With LDA, we obtain for aluminum-doped tetragonal ZrO2 (space group P42/nmc) with Al on 12.5% of its cation sites and compensating vacancies on 3.12% of its O sites (epitaxially strained to the (001) plane of the polar phase at +2% biaxial strain, in its own lowest-energy orientation, single Zr28Al4O62 SQS) (remark: the same calculation in r2SCAN+rVV10 missed its lab check; the tetragonal cell is distorted, and is tetragonal only on average) an energy with respect to the monoclinic-phase film of 24.8 meV per formula unit.